Computed values

According to r2SCAN, In4SnO8 (space group C2/m) has a static dielectric constant of 10. According to PET-MAD-S 1.6 (machine-learned potential), LaTiAs (space group P4/nmm) has a volume per atom of 23 A^3/atom. According to GAM, zinc-blende BAs (+2.25% shear strain between [110] and [001]) has a strain energy per atom of 3.444 meV atom⁻¹ and a shearing stress (τ) of 3.566 GPa. At the r2SCAN level, K2PbSe2 (space group P-3m1) shows a volume per atom of 33 A^3/atom. According to LDA (VWN), LaNiP (space group I41md) has a density of states N(E) averaged over approximately EF ± 0.2 eV of 0.516 states/eV per atom. At the r2SCAN level, MgHg2ZnS4 (space group P3m1) shows a volume per atom of 24 A^3/atom. At the optB88-vdW level, SnGeSiO6 (space group P312) (-4.5% biaxial strain in the (0001) plane) shows a computed direct band gap of 2.859 eV. According to HSE06, Zr3Te (space group Pm-3n) (on the lattice of Ti3Te) has a density of states N(E) averaged over approximately EF ± 0.2 eV of 0.831 states/eV per atom. According to HSE06, V3Zn6Al2Ga (space group C2/m) (-1.5% biaxial strain in the (001) plane) has a computed E_gap of 0.0 eV. According to HSE06, Ba2CdWO6 (space group I4/m) (at 2 GPa) has an a of 5.856 angstrom, a unit-cell parameter c of 8.361 angstrom, a density of 7.723 g/cc, an average nearest-neighbor distance ⟨dNN⟩ of 2.119 angstrom, a distance from cadmium to the closest atom in its first coordination shell of 2.262 angstrom and a longest Cd bond length in the first coordination shell of 2.269 angstrom. At the PBEsol level, Li2SOH2 (space group Pmn21) (remark: without LO-TO splitting) shows a maximum zone-center phonon frequency (no LO-TO splitting) of 3576 cm^-1. At the r2SCAN level, Heusler YAu2In (space group Fm-3m) shows a min. optical phonon freq. at Γ (imag. as negative) of 66.23 cm^-1.